Calculated properties

aluminum at the coherent interface between Rh(111) and Ru(0001), area per solute 0.75 nm², surface cell ratio 1:1, relative rotation 0°, residual Ru strain -0.6% / -0.6%; RPBE (remark: the same calculation in r2SCAN missed its lab check; an idealized interface, with no sites tried inside the Ru; the conductor would break within itself first); effect of solute on work of separation, per solute atom, Rice-Wang (positive = cohesion-enhancing, negative = embrittling), Rh-side fracture surface carrying the solute -0.29 eV
γ-polytype InSe (R3m) where P occupies 2% of the Se sites, dopant density 3.4 × 10²⁰ cm⁻³, bulk vdW solid, neutral dopant array, 3-fold In-coordinated site in the lower half of the layer (z), undoped-host lattice parameters from r2SCAN+rVV10, site point group 3m, SOC off; LAK on r²SCAN+rVV10 geometries (remark: not checked against measurements; another form is close in energy, and other methods may prefer it); energy shift upon doping of the lowest component of the split valence band maximum -0.493 eV; weight of the lowest split VBM level in the spectral function 8 %; dopant-induced energy shift of the second-lowest-lying state split from the valence-band edge 0.096 eV; spectral weight carried by the second-lowest component of the split valence band maximum 91 %
the reaction SiBrI3* → SiBrI2* + I* on Si/Ti-terminated C54-TiSi2(131) (axes a < b < c); r²SCAN+rVV10//rev-vdW-DF2 (remark: the same calculation in rev-vdW-DF2 missed its lab check; it probably has a faster way to split; an earlier saddle may be higher; a reactant or product has no intact minimum; further bonds break past the saddle); E_TS relative to the gas-phase reactant -3.02 eV
gaseous SbBr2(NH2), name: amidodibromoantimony; binary-encounter-Bethe (BEB) theory on G0W0 levels//ωB97X-D3(BJ) (remark: not checked against measurements); total electron impact ionisation cross-section at 10 eV 0.0153 Å²; total electron impact ionisation cross-section at 12 eV 1.14 Å²; total electron impact ionisation cross-section at 15 eV 3.88 Å²; total electron impact ionisation cross-section at 20 eV 7.82 Å²; total electron impact ionisation cross-section at 30 eV 12.6 Å²; total electron impact ionisation cross-section at 50 eV 15.8 Å²
gas-phase dissociative electron attachment e⁻ + CoH(cod) → CoH⁻ + cod, cod: 1,5-cyclooctadiene; ωB97M-V//ωB97X-D3(BJ) (remark: not checked against measurements; a ground state's spin is unsure); thermochemical threshold E_th(0 K) 0.98 eV
Mo3Si in Pm-3n, cubic, self-supporting film (orientation (100), thickness 1.41 nm), 11-layer slab, Mo/Si-terminated on both sides; RPBE on rescaled r²SCAN geometries (remark: not checked against measurements); energy ΔE above the bulk crystal at T = 0 K with diamond-phase Si as the reservoir for atoms in excess of stoichiometry 0.273 eV/atom; excess energy normalized by nominal surface area (T = 0 K, extra atoms referred to diamond-phase Si) 2.07 J/m^2
amorphous indium gallium oxide with an atomic In:Ga ratio of 1:2, In atom (bonded to 5 O; 3.76 Å from the defect) at an O vacancy (charge +2; the missing O was bonded to 2 In and 1 Ga; nearest metals In at 2.2 Å, In at 2.3 Å, Ga at 2.8 Å, Ga at 3.3 Å and Ga at 3.5 Å); LAK on r²SCAN geometries (remark: such values missed their lab check, which had only other elements; a learned potential made the glass; includes a lasting rearrangement of the glass); ¹¹⁵In quadrupole coupling C_Q (eQV_zz/h) 202 MHz
the aqueous cleavage of the Si-O bond of Si(OH)2-O in the ring Si(OH)2O(SiH2O) (a cluster model of strained SiO2) by H2F3⁻, 3 further explicit waters, etchant at 1 mol/L, associative path; LC-ωPBE-D3(BJ)/SMD//B3LYP-D4 (remark: this method missed its lab check); Gibbs energy of activation at 25 °C taken as the largest increase from the reactants or any preceding minimum 30.3 kJ/mol; log10 of the per-bond transition state theory rate in s⁻¹ at 25 °C in 1 M etchant 7.5